Simulation summary

Task: estimate the HSE result for cubic LiTiRhGe [F-43m, No. 216].
Answer: calculated minimum vertical band gap 2.306 eV

Task: estimate the PBEsol+SOC result for SiGe [P4322].
Answer: calculated minimum vertical band gap 0.298 eV

Task: estimate the r²SCAN result for Hg2Zn2S3Se [P3m1].
Answer: calculated minimum vertical band gap 0.245 eV

Task: estimate the GGA-PBEsol result for rhombohedral LiAuH2 [R-3m, No. 166] (-1% uniaxial strain along [11-20]).
Answer: calculated minimum vertical band gap 0.513 eV

Q: What does PBE0 give for In2S2Te [I41md]?
A: The calculated minimum vertical band gap is 3.171 eV.

Task: estimate the HSE12 result for LiC2S2 [C2/m].
Answer: calculated minimum vertical band gap 2.340 eV

Q: What does SCAN+rVV10 give for monoclinic Al2PSb [Cm, No. 8]?
A: The calculated minimum vertical band gap is 1.078 eV.

Task: estimate the MS1 result for tetragonal Ba3Ga2O6 [I4/mmm, No. 139].
Answer: calculated minimum vertical band gap 1.784 eV